At the HSE (25% exact exchange in Si, 33% in Ge) defect energies with mass action level, Ge, doped with 10^20.29 cm⁻³ Ga, grown at 850 °C with 10^−1.5 bar of hydrogen, annealed at 650 °C (remark: an upper limit) shows a log10 of the compensating charge concentration in cm⁻³ of 12. At the r2SCAN level, 10^19.1 cm⁻³ Li-doped SnS from growth at 400 °C and anion share 1 (remark: an upper limit) shows a log10 of the compensating charge concentration in cm⁻³ of 12.